DFT results

Within r²SCAN, BaCaMg6 [Amm2] is found to have a real part of the dielectric function at 633 nm of -14 and an absorptive part ε_2 of the complex permittivity for 633 nm light of 9.0.